Formula & Space group & Theory & Enthalpy of mixing ΔH$_{mix}$ from the P4/m end members Zr$_5$TaGe$_4$ and Nb$_5$TaGe$_4$ [meV atom⁻¹] \\
\hline
ZrNb$_4$TaGe$_4$ (zirconium niobium tantalum germanide) & P4/m, no. 83 & DFT-PBEsol & 9.294 \\